Calculated properties

| Crystal | Space group | System | Method | Remark | Energy of formation [eV/atom] | lab value |
|---|---|---|---|---|---|---|
| YScCo₂Ga₁₀ | Pmmm | - | PBEsol | doubtful: it includes the strain energy of another functional's geometry | -0.49 | - |
| low cristobalite (SiO₂) | - | - | MS2 | doubtful: it includes the strain energy of another functional's geometry | -2.69 | formation enthalpy = -909.5 kJ/mol (α-cristobalite, 298 K) |
| TiSiC2 | P63mc | - | AM05 | - | -0.06 | - |
| Ga₂AlAsSb₂ | P3m1 | - | PBEsol | - | -0.17 | - |
| NaMn₃O₂F₆ | P2₁/c | - | PBE+U | - | -2.61 | - |
| ordered LiTa₀.₅Nb₀.₅O₃ | P4mm | - | SevenNet-l3i5+D3(BJ) (machine-learned potential) | - | -2.53 | - |
| BaSi₂ | Pnma | - | LDA | doubtful: it includes the strain energy of another functional's geometry | -0.39 | formation enthalpy = -36.6 kcal/mol, or -0.529 eV/atom (298 K) |
| NiIn4 | I4/mmm | - | PBEsol | - | -0.01 | - |
| SnGeSSe | Pmc21 | - | r2SCAN+rVV10 | - | -0.38 | - |
| ordered Zr₁.₅Ti₀.₅N | Imma | Imm2 order | WC | doubtful: it includes the strain energy of another functional's geometry | -1.37 | - |
| ordered GeZr₀.₅Ti₀.₅O₄ | P4̄2m | - | SevenNet-l3i5+D3(BJ) (machine-learned potential) | - | -2.28 | - |
| layered perovskite Sr₂MoO₄ | - | - | RPBE | doubtful: it includes the strain energy of another functional's geometry | -2.52 | - |
| Ni₃Ag₂Cu₃Pd₄ | P3m1 | - | vdW-DF-C09 | doubtful: it includes the strain energy of another functional's geometry | 0.07 | - |
| ordered MoS₁.₅Se₀.₅ | P3m1 | - | LDA | - | -1.12 | - |
| InGaSb2 | F-43m | - | PBE+SOC | doubtful: it includes the strain energy of another functional's geometry | -0.12 | - |
| BiSb₅Te₆ | P3m1 | - | PET-OMAD-S+D3(BJ) (machine-learned potential) | - | -0.12 | - |
| LaBiAl2O6 | P42/mcm | - | LDA | - | -3.14 | - |
| Li₅MoNAs₂ | P4/mmm | - | r²SCAN | - | -0.54 | - |
| NiPt₆Si | P4/mmm | - | PBEsol | - | -0.20 | - |
| RbCuFeF₆ | C2/c | - | PBE+U | - | -2.52 | - |
| PbGe15 | P3m1 | - | PBEsol | - | 0.06 | - |
| HfWV₂Si₄ | Pm | - | PET-OMat-S (machine-learned potential) | - | -0.37 | - |
| SrSnTe₃ | P6₃/mmc | - | rSCAN | doubtful: it includes the strain energy of another functional's geometry | -0.59 | - |
| Ba₃PbS₄ | Pm3̄m | - | optB88-vdW | - | -1.98 | - |